Computed values

corundum-type Ga2O3, aluminum interstitial, direction-averaged, q = +3, n_def = 1e20 cm⁻³, carrier-phonon scattering not included by HSE06 (partly with r2SCAN force constants) + T-matrix and Boltzmann transport (remark: the same calculation in r2SCAN missed its lab check on dopants that give free carriers; the defect's scattering is probably a little low) => lattice thermal conductivity (T = 300 K, boundary mean free path Λ_b = 20 nm) 4.63 W/(m K), lattice thermal conductivity (T = 300 K, boundary mean free path Λ_b = 100 nm) 6.45 W/(m K), lattice thermal conductivity (T = 300 K, boundary mean free path Λ_b = 1000 nm) 9.08 W/(m K)